crystal & symmetry & system & theory & remark & result \\
\hline
monoclinic HfO2(010) slab contacted on both sides by TiN(001) & - & O atom (bonded to 2 Hf at 2.00 to 2.09 Å and 1 Ti at 2.02 Å; 2.7 Å from the defect's centre; 2.0 Å into the monoclinic HfO2(010) from the electrode's outer plane) at an O vacancy (2.2 Å into the monoclinic HfO2(010) from the electrode's outer plane) in a stack & LAK ΔSCF on r2SCAN geometries & atoms' shifts narrowly missed their lab check; one small model of the interface; the stack has a lower, rebuilt form; the oxide's binding energies are probably too high & O 1s CEBE (zero at EF, scale calibrated to one measured line) 530.70 eV \\
hydroxylated α-Al2O3(1-102), with 4.1 terminal OH and 4.1 bridging OH per nm² & - & ordered monolayer of the aminosilane C10H17NSi (O-H* + R-SiMe2(NMe2) → O-SiMe2R* + HNMe2, R = phenyl), 2.74 molecules per nm², 2 per cell & r2SCAN+rVV10 on rev-vdW-DF2 geometries & not checked against measurements & reaction energy per molecule relative to the uncoated surface and gas-phase molecules (negative = favorable) -1.17 eV \\
hydroxylated wurtzite ZnO(0001), OH_br density = 5.6 nm⁻² (br = bridging) & - & reaction OH* + H2S → SH* + H2O (surface group's replacement), 1.08 nm² surface cell & rev-vdW-DF2//r2SCAN+rVV10 & not checked against measurements; other bonds change too; the polar slab has an unscreened field; the product isn't quite the equation's & E_rxn (separated products vs. separated reactants) -0.85 eV; desorption energy of the volatile product 0.86 eV \\
[Pt(C6H5N3)(OH)4(H2O)]⁰(aq) & - & octahedral, singlet, ligand bound by 1 ring N, protonated at ring N; ligand, in any protonation state: benzotriazole & B3LYP-D4/C-PCM with no outer waters & - & O–H bond length for the most positively charged H 0.975 Å; ZPE 495.2 kJ/mol; ligancy of Pt 6 \\
a-SiO2 surface at a coverage of 4.1 OH/nm² & - & band of the symmetric Hf-O stretch of OH bonded to Hf (mixed with the motion of the slab's own bonds; one mode per cell) at the reacting site before the step O-H* + O-Hf(OH)3* → (O)2Hf(OH)2* + H2O (earlier: HfCl4 binds at O-H and loses Cl as HCl, then H2O replaces the grafted group's Cl with OH, releasing HCl (three times)), cell area 1.5 nm² & r2SCAN+rVV10 & such values missed their lab check in r2SCAN+rVV10; one small patch, and a learned potential made the glass; less sure, as it couples to atoms that were held & harmonic frequency ω 711 cm-1; harmonic wavenumber after deuteration (H → D) 700 cm-1 \\
gas-phase protolysis Pt(acac)2 + H2O2 → Pt(acac)(OOH) + Hacac & - & Hacac: acetylacetone (enol), acac: acetylacetonate & PBE0-D3(BJ)//ωB97X-D3(BJ) & the same calculation in ωB97M-V missed its lab check on activation energies; the saddle lies below the separated products; part of the path wasn't followed, so the barrier may be higher; a far lower saddle may exist & enthalpy barrier at 298 K with respect to the free reactants on the singlet potential energy surface 32.6 kJ/mol \\
Ir (iridium) & Fm-3m, no. 225 & randomly distributed substitutional Mg on Ir sites, mean over directions with stationary atoms, 5.8 defects for every 100 sites of the host lattice & LDA + Kubo-Greenwood on PBEsol geometries & spin-orbit coupling, which is left out, would probably raise it & electrical resistivity in the T → 0 limit 24.1 uOhm cm; specific residual resistivity of the defects ρ0/c 4.2 μΩ cm per % of sites \\
Au_1 on Mo(211) & - & - & PBEsol & the same calculation in r2SCAN+rVV10 missed its lab check on metal adatoms & adatom adsorption energy E_ads (gas-phase atom as zero, negative if bound) -4.467 eV \\